* Ti/Rh(111) (single adatom, 3% biaxial compression): DFT (PBEsol) closest Rh separation at the energetically most favourable adsorption site 2.29 angstrom, adatom height at the lowest-energy site, relative to the outermost atom of the clean surface 1.77 angstrom, q_Bader at the most stable adsorption site 1.16 e, magnitude of the adatom's Hirshfeld magnetic moment (spin only) at the lowest-energy site 0.00 μB, ΔE_hcp-fcc -0.162 eV
* non-crystalline In-Ga oxide of metal composition In:Ga = 1:1, O atom (bonded to 2 In and 1 Ga; 3.24 Å from the defect) at an O vacancy holding one H (charge +1; as H on metal; the missing O was bonded to 1 In and 2 Ga; nearest metals Ga at 1.6 Å, In at 2.2 Å, Ga at 2.8 Å, In at 3.4 Å and Ga at 3.6 Å): r2SCAN meta-GGA (remark: not checked against measurements; a learned potential made the glass; includes a lasting rearrangement of the glass; without the cell's charged background, about 0.2 eV higher per unit of positive charge; with the core hole its sign may differ) ΔEB(O 1s, initial state) with respect to the pristine-film O average 0.72 eV, initial-state oxygen 1s core-electron binding energy minus that of the same atom without the defect 0.19 eV
* hydroxylated monoclinic HfO2(-111), with 2.3 terminal OH and 2.3 bridging OH per nm², W atom (in Cl5W; bonded to 5 Cl, and to O of the surface) of reacted WCl6 (split into Cl5W (on Hf and O) and Cl (on Hf)), coverage 0.76 per nm²: r2SCAN on r2SCAN+rVV10 geometries (remark: other products may be lower) ground-state Bader charge of W 2.61 e
* reactant complex of the gas-phase ligand exchange WO2Cl2 + Al(N(CH3)2)3 → WO2(N(CH3)2)Cl + Al(N(CH3)2)2Cl, 2S+1 = 1: ωB97X-D3(BJ) entropy minus the summed entropies of the isolated reactants, all at 1 bar and 298 K -198.2 J/(mol K), oxygen–aluminum interatomic distance for the additional bond joining the reactants 1.84 angstrom, Mayer bond order for the additional inter-reactant O-Al bond 0.69, q_Hirshfeld (first reactant fragment) -0.10 e
* amorphous In-Ga-Zn oxide (In:Ga:Zn = 3:1:1), metal with a share of the trapped electrons at an O vacancy holding one H (charge -1; with two electrons trapped on metals): HSE06 ΔSCF on r2SCAN geometries (remark: not checked against measurements; a learned potential made the glass; without the cell's charged background, about 0.2 eV higher per unit of positive charge; most sites may ionize in a larger cell; some sites include a lasting rearrangement of the glass; most sites are probably less stable than at charge +1) site-averaged In 3d CLS (33 In sites, site BE minus mean In BE in the defect-free film) -0.48 eV, In 3d CLS (min. of 33 In sites, site BE minus average In BE in the defect-free film) -1.07 eV, In 3d core-level shift (CLS) from the mean In 3d BE of the defect-free film, maximum across the 33 sites that are In -0.10 eV, average In 3d binding energy shift of the 7 In atoms coordinated by 3 O, with respect to the In average in the defect-free film -0.69 eV, average In 3d binding energy shift of the 21 In atoms coordinated by 4 O, with respect to the In average in the defect-free film -0.45 eV, average In 3d binding energy shift of the 3 In atoms coordinated by 5 O, with respect to the In average in the defect-free film -0.38 eV
* amorphous Al2O3 between W(110) electrodes with 6.2 more O per nm², W atom (bonded to 2 O at 2.02 to 2.10 Å and 7 W at 2.67 to 3.20 Å; bonded to the added O; in the electrode's outer plane) at interstitial O (1.3 Å outside the electrode's outer plane) in a stack: PBEsol ΔSCF on r2SCAN geometries (remark: atoms' shifts narrowly missed their lab check; one small model of the interface; the stack has a lower, rebuilt form) W 4f7/2 BE (vs. EF, calibrated to one measured line) 31.50 eV, ΔBE of W 4f (reference: mean line inside the electrode, defect absent) 0.34 eV, ΔE_init(W 4f) relative to the mean binding energy inside the electrode of the defect-free cell 0.41 eV, core-hole relaxation part of the W 4f chemical shift with respect to the average line inside the electrode in the pristine structure -0.07 eV
* monoclinic ZrO2, Si replacing Zr next to C replacing O, charge -1, spin 1/2, on the O site with 4 Zr at a mean 2.21 Å, about C1 symmetry, nucleus: Zr with 6 O at 2.04 to 2.30 Å and 1 C at 2.38 Å, 2.38 Å from the atom with the most spin: HSE06 hybrid DFT (remark: this charge is never the stable one; the isotropic part lacks core polarization) ⁹¹Zr dipolar hyperfine term T (A∥ = a_iso + 2T) -11.0 MHz
* bare Re(0001), ordered monolayer of the amine C6H7N (R-NH2 → RNH2*, R = phenyl), 5.08 molecules per nm², 2 per cell: r2SCAN+rVV10 on rev-vdW-DF2 geometries (remark: not checked against measurements) Φ_bare 5.18 eV
* GaN in the NaCl (B1) structure containing 25% magnesium and 8.33% tungsten on the metal sites, cell and ions relaxed to zero stress, single Ga32Mg12W4N48 SQS cell: r2SCAN meta-GGA (remark: the same calculation in r2SCAN+rVV10 missed its lab check) energy referenced to the wurtzite polymorph 444.4 meV per formula unit
* the product complex of the gas-phase ligand exchange Ni(dmap)2 + AlH3 → NiH(dmap) + AlH2(dmap), singlet; dmap: 1-dimethylamino-2-propoxide: PBE0-D3(BJ)//ωB97X-D3(BJ) (remark: not checked against measurements; spin-contaminated) enthalpy relative to the separated reactants at 298 K -287.6 kJ/mol
* hydroxylated (101) face of α-cristobalite SiO2 with 4.9 OH nm⁻² present as single silanols, band of the Si-O stretch of OH bonded to Si (mixed with the motion of the slab's own bonds; 2 modes per cell) at the reacting site after the step O-H* + Si(nPr)Cl3 → O-Si(nPr)Cl2* + HCl, lateral cell size 1.6 nm²: DFT (PBEsol) (remark: such values missed their lab check in r2SCAN+rVV10; the product may have lower forms) intensity-weighted centroid of the harmonic frequencies 959 cm-1
* beta-Si3N4 in P6_3/m, H interstitial next to O replacing N, at the N site with 3 Si neighbors (average distance 1.74 Å), spin moment 1 μB in the -1 charge state and 0 μB in the -2 charge state, with the -1 charge state in a metastable structure: HISS (remark: one charge is never the lowest (negative U); it has rearranged away from the named sites; the pair isn't bound at some charges) offset ΔQ of the potential energy curve minima for charge states -1 and -2 5.32 amu^½ Å, maximum atomic displacement between charge states -1 and -2 0.96 angstrom
* reaction of the AlN model cluster Al(OH)2(H2O)-NHAl(OH)2(H2O) with HF2⁻ and NH4⁺ in water that breaks the Al–N bond, 3 additional explicit water molecules, 1 M preassociated etchant, incoming ligand binds to the metal first: PBE0-D3(BJ)/SMD//B3LYP-D4 (remark: this method missed its lab check; the change with temperature is unreliable; the metal has fewer neighbors than in many solids, so may react far more easily than its film; the metal may hold too few waters; ωB97M-V's barriers on metals are below measured ones; forms with a further bridge, which can be much lower, were left out) log10 of the pseudo-first-order Eyring rate constant per bond in s⁻¹ at 80 °C and 1 mol/L preassociated etchant 5.1
* oxygen vacancy with incorporated nitrogen near the interface between amorphous ZrO2 and the amorphous Al2O3 beneath it, z = 0.1 Å into amorphous Al2O3, with z = 0 at interface 1: HSE06 hybrid DFT (remark: one site in one model; this method missed its lab check) A_iso(14N) of the atom with the highest spin population, q = 0 23.2 MHz
* gaseous AlH(tBu), name: (tert-butyl)hydridoaluminium: binary-encounter-Bethe (BEB) theory on Hartree-Fock orbitals with an ωB97M-V threshold (remark: this method missed its lab check) peak electron-impact total ionization cross section (TICS) 14.8 Å²
* amorphous Ga2O3, Ga atom (bonded to 4 O and 1 H; to 4 O without the defect; 1.78 Å from the defect) at an O vacancy holding one H (charge +1; as H on metal; the missing O was bonded to 3 Ga; nearest metals Ga at 1.8 Å, Ga at 2.2 Å, Ga at 2.3 Å, Ga at 3.1 Å and Ga at 3.6 Å): r2SCAN meta-GGA (remark: not checked against measurements; a learned potential made the glass; without the cell's charged background, about 0.2 eV higher per unit of positive charge; with the core hole its sign may differ) ΔEB(Ga 1s, initial state) with respect to the pristine-film Ga average 0.21 eV, initial-state gallium 1s core-electron binding energy minus that of the same atom without the defect 0.33 eV